| formula | system | method | remark | principal ²⁵Mg hyperfine value (smallest in size) [MHz] | principal ²⁵Mg hyperfine value (middle in size) [MHz] | principal ²⁵Mg hyperfine value (largest in size) [MHz] |
|---|---|---|---|---|---|---|
| rock-salt magnesium oxide | pair made of a H interstitial and a H interstitial, charge -1, spin 1/2, about D2h symmetry, nucleus: Mg with 1 H at 2.04 Å and 6 O at 2.04 to 2.19 Å, 2.04 Å from the atom with the most spin, mean of 4 alike | DFT-HSE06 | this charge is never the stable one; the isotropic part lacks core polarization | -1.06 | -1.12 | -3.62 |
| c-indium oxide | pair made of a missing O atom and a Mg-for-In substitution, charge +2, spin 1/2, on the In site with 6 O at a mean 2.19 Å, about C1 symmetry, nucleus: Mg with 5 O at 1.99 to 2.10 Å, part of the defect, 2.03 Å from the atom with the most spin | DFT-HSE06 | the isotropic part lacks core polarization | 4.96 | 5.38 | 5.64 |
| α-quartz silica | pair made of a F interstitial and a Mg-for-Si substitution, charge -2, spin 1/2, about C1 symmetry, nucleus: Mg with 4 O at 1.89 to 2.19 Å and 1 F at 2.09 Å, part of the defect, 2.19 Å from the atom with the most spin | DFT-HSE06 | the isotropic part lacks core polarization | 0.25 | 1.78 | 1.83 |